Computed values

HSE06 (relaxed in HSE06) gives self-trapped holes (a peroxide at charge +2) in amorphous In-Ga oxide (In:Ga = 1:5) (on atoms within a few Å of an O site at the top of the valence band, originally bonded to Ga at 1.77 Å, Ga at 1.78 Å) (remark: a learned potential made the glass; not checked against measurements, and a related check on crystals missed; one site in one model) a (+2/0) CTL below the CBM of 2.05 eV, a (+2/+1) CTL below the CBM of 1.79 eV, a (+1/0) CTL below the CBM of 2.31 eV, a (+2/0) CTL above the VBM of 1.10 eV, a (+2/+1) CTL above the VBM of 1.36 eV and a (+1/0) CTL above the VBM of 0.84 eV. dielectric-dependent range-separated hybrid r2SCAN gives the Zr adatom defect in free-standing monolayer h-BN (remark: the conduction band edge is a weakly bound state; a charge is only barely stable; such values missed their lab check) a (+2/+1) CTL below the CBM of 7.67 eV. r2SCAN gives an O vacancy in amorphous In-Ga-Sn-Zn oxide (In:Ga:Sn:Zn = 2:1:1:2) (mean over sites) (remark: a learned potential made the glass; not checked against measurements; the RPA puts such levels lower in energy; some of its traps are shallow in r2SCAN, and may ionise in a larger cell) a (+2/0) CTL below the CBM of -0.56 eV, a CTL (+2/0) depth from the CBM, including any downhill hop at each charge of -0.74 eV and a (+2/0) level depth below E_C, both charge states fixed at one site of -0.38 eV. DD-PBE0 gives amorphous In2O3 containing an O_i defect (mean over sites) (remark: a learned potential made the glass; not checked against measurements, and a related check on crystals missed) a (0/−2) CTL below the CBM of 0.87 eV. HISS predicts that O at an interstitial site in amorphous In-Ga-Zn oxide (In:Ga:Zn = 2:1:2 at. ratio) (at a site where it rests at charge 0 as a peroxide ion, with O bonded to Zn at 2.10 Å, In at 2.20 Å, In at 2.23 Å, and O bonded to In at 2.30 Å, In at 2.41 Å, In at 2.44 Å) (remark: a learned potential made the glass; not checked against measurements, and a related check on crystals missed; one site in one model) has a (0/−2) CTL below the CBM of 1.35 eV and a (0/−2) CTL above the VBM of 1.95 eV. HISS predicts that H_i defect in amorphous In-Mg oxide, cation ratio In:Mg = 5:1 (145-atom sample no. 4) (remark: a learned potential made the glass; not checked against measurements) has an E_c − E(+1/-1) between the ground-state sites of the two charge states (q = -1: hydride only) of -0.90 eV and a trap depth below E_C of the (+1/-1) level, with the energetically preferred site taken for each charge of -0.51 eV. HSE06 gives O interstitial defect in a low-density amorphous InGaZnO4 network (4.75 g cm⁻³) (at a site where it rests at charge 0 as a peroxide ion, with O bonded to Zn at 1.92 Å, In at 2.20 Å, and O bonded to In at 2.14 Å, In at 2.31 Å) (remark: a learned potential made the glass; not checked against measurements, and a related check on crystals missed; a single hole may be bound too weakly; one site in one model; includes a lasting rearrangement of the glass) a (−1/−2) CTL below the CBM of 1.36 eV and a (−1/−2) CTL above the VBM of 1.40 eV. DD-RSH-CAM gives an indium atom occupying an antimony lattice site in orthorhombic Sb2Se3 (on the 4c site with 5 Se neighbours at a mean 2.84 Å) (remark: a charge may not be stable; a lower state may be missing) a (0/−2) CTL below the CBM of 0.18 eV.